Computed values

We ran PBEsol on RuRh2In in Fm-3m and found that its formation energy per atom is 0.17 eV/atom.
When P4SeTe5 in C2/m is calculated with LDA, the formation energy per atom is 0.15 eV/atom.
When La2AgAu in Amm2 is calculated with HSE06 (remark: doubtful: it includes the strain energy of another functional's geometry), the formation energy per atom is -0.55 eV/atom.
We ran SevenNet-l3i5 (machine-learned potential) on CuZnHgBS4 in I-4 and found that its formation energy per atom is -0.39 eV/atom.